First-principles data

We ran rSCAN on trigonal MgHgS2 [P3m1] and found that its formation energy is -0.96 eV per atom.
When tetragonal Fr2NaLiSe2 [P-4m2] (+1.5% uniaxial strain along [100]) is calculated with GGA-PBEsol, the median optical transition energy is 5.175 eV, the strain energy is 0.544 meV/atom and the uniaxial stress (+ tensile, − compressive) is 0.387 GPa.
When rhombohedral Li2CaAg2Bi2 [R-3m] is calculated with r²SCAN, the formation energy is -0.51 eV per atom.
We ran HSE on Zr2AlC MAX phase [P63/mmc] and found that its elastic stiffness coefficient c33 is 248.0 GPa, its elastic stiffness coefficient c44 is 101.4 GPa, its Poisson's ratio (Hill) is 0.192, its speed of sound (longitudinal, polycrystalline) is 7.173 km s⁻¹, its transverse acoustic velocity v_T in polycrystalline form is 4.429 km s⁻¹ and its θ_D from elastic constants is 563.1 K.
We ran GGA-PBEsol on rock-salt ZnO [Fm-3m] (-0.5% uniaxial strain along [111]) and found that its theoretical direct gap E_g,dir is 2.282 eV. In experiments on unstrained ZnO (P63mc), the band gap is 3.4 eV (298 K).
We ran r²SCAN on tetragonal Ti5WRu4 [P4/mmm] (at 4 GPa) and found that its mean atomic volume is 14.5 Å^3/atom.
We ran PET-MAD-S 1.6 (machine-learned potential) on tetragonal LaSr3Pd [I4mm] and found that its arithmetic mean of the Voigt and Reuss shear moduli is 10.38 GPa, its Young's modulus E in the Hill approximation is 26.27 GPa, its elastic stiffness coefficient c11 is 40.69 GPa, its elastic stiffness coefficient c12 is 8.53 GPa, its elastic stiffness coefficient c13 is 10.66 GPa and its elastic stiffness coefficient c33 is 28.32 GPa.
We ran r²SCAN on hexagonal Nb4InGaC2 [P-6m2] (-1.6% biaxial strain in the (0001) plane) and found that its cell length a is 3.109 Å, its unit-cell parameter c is 14.20 Å, its density ρ is 8.106 g cm⁻³, its mean nearest-neighbour distance is 2.365 Å, its shortest center-to-vertex distance in the Ga coordination polyhedron is 2.827 Å and its longest Ga–neighbour distance in the first coordination sphere is 3.109 Å.
We ran HSE on hexagonal Mg2ZnBN3 [P63/mmc] (-1.5% biaxial strain in the (0001) plane) and found that its strain component in the direction normal to (0001) is 0.648 %.
When Rh2Pt5 [C2/m] is calculated with PET-OMAD-S (machine-learned potential) (remark: without LO-TO splitting), the highest Γ-point phonon frequency is 203 1/cm.
We ran GGA-PBEsol on tetragonal Ca5PdAg4 [P4/mmm] and found that its formation energy is -0.36 eV per atom.
We ran PET-OMat-S (machine-learned potential) on orthorhombic VCr5RhNi [Pmm2] and found that its formation energy is 0.01 eV per atom.
We ran HLE17 on Ag3Cu5 [P2/m] (+3% biaxial strain in the (001) plane, other dimensions held) (remark: doubtful: the k-mesh, or the interpolation on it, may be too coarse) and found that its electronic DOS in a window of about ±0.2 eV centered on the Fermi energy is 0.267 states/eV per atom.
When NiPt3Te4 [Fmmm] is calculated with OFR2, the electronic DOS in a window of about ±0.2 eV centered on the Fermi energy is 0.189 states/eV per atom.
When monoclinic Pb4Zn4Se2Te3S3 [Pm] (on the lattice of Pb4Sn4Se2Te3S3) is calculated with HSE (remark: doubtful: a control may not isolate what it is meant to, or may not be quite as described), the theoretical VBM–CBM gap is 1.16 eV.
When tetragonal LaBiS [P4/nmm] (-2.4% biaxial strain in the (001) plane) is calculated with r²SCAN, the strain energy is 20.09 meV/atom and the direction-averaged in-plane stress σ_ip (positive for tension) is -4.936 GPa.
When cubic CaY2O4 [Fd-3m] (on the lattice of CaLa2O4) is calculated with MACE-MPA-0+D3(BJ) (machine-learned potential), the arithmetic mean of the Voigt and Reuss shear moduli is 39.81 GPa, the Young's modulus E in the Hill approximation is 95.46 GPa, the elastic stiffness coefficient c11 is 93.62 GPa, the elastic stiffness coefficient c12 is 32.51 GPa, the elastic stiffness coefficient c44 is 47.51 GPa and the Poisson's ratio (Hill) is 0.199.
When tetragonal potassium hexaiodotellurate [I4/m] is calculated with DFT-LDA, the hole effective mass (harmonic mean over directions) is 0.927 mₑ.
When monoclinic Ga2Al2N3Sb [Cm] is calculated with PET-OMAD-S (machine-learned potential) (remark: without LO-TO splitting), the highest Γ-point phonon frequency is 850 1/cm.
When tetragonal La2BiAs [P4/mmm] (at 1 GPa) is calculated with HSE, the electronic DOS in a window of about ±0.2 eV centered on the Fermi energy is 0.055 states/eV per atom.
We ran AK13 on CsAuS2O8 [P-1] (on the lattice of RbAuS2O8) and found that its theoretical direct gap E_g,dir is 2.467 eV.
We ran MACE-MPA-0 (machine-learned potential) on Mg2Sn5S5Se2 [R3m] (-1.6% biaxial strain in the (10-10) plane) and found that its mean atomic volume is 23.6 Å^3/atom.
We ran r²SCAN on LiAu2F4 [Fd-3m] and found that its density ρ is 8.023 g cm⁻³, its mean nearest-neighbour distance is 2.014 Å, its cell length a is 9.243 Å and its Au-site bond length averaged over the 6 nearest neighbours is 2.393 Å.
When HfPo [P63/mmc] is calculated with PET-MAD-S 1.6 (machine-learned potential), the formation energy is -0.16 eV per atom.
When tetragonal Mn2GeAl [P4/mmm] is calculated with DFT-LDA, the formation energy is -0.12 eV per atom.
When cubic Ba2FeH6 [Fm-3m] is calculated with optPBE-vdW, the onset of the high-absorption region (α ≥ 10/μm) is 3.084 eV, the 589 nm reflectivity is 16.93 %, the RI at 589 nm is 2.395, the optical extinction coefficient at a wavelength of 589 nm is 0.085, the RI at 193 nm is 2.426 and the optical extinction coefficient at a wavelength of 193 nm is 1.044.
When hexagonal Mo3Ge [P63/mmc] is calculated with TASK, the electronic DOS in a window of about ±0.2 eV centered on the Fermi energy is 0.538 states/eV per atom.
When tetragonal Sr2Pt3CdSb4 [P-4m2] is calculated with PET-OMat-S (machine-learned potential) (remark: without LO-TO splitting), the highest Γ-point phonon frequency is 172 1/cm.
We ran SevenNet-0 (machine-learned potential) on orthorhombic FeGaSi2 [Cmcm] and found that its formation energy is -0.32 eV per atom.
When BeZn2SeTe2 [Imm2] is calculated with SevenNet-0+D3(BJ) (machine-learned potential), the mean atomic volume is 23.9 Å^3/atom.
When orthorhombic GaAlBP3 [Imm2] (on the lattice of InAlBP3) is calculated with HSE, the theoretical VBM–CBM gap is 1.80 eV.
We ran r²SCAN on trigonal In3Ga2BSb6 [P3m1] (-1% biaxial strain in the (11-20) plane) and found that its strain energy is 1.833 meV/atom and its direction-averaged in-plane stress σ_ip (positive for tension) is -0.996 GPa.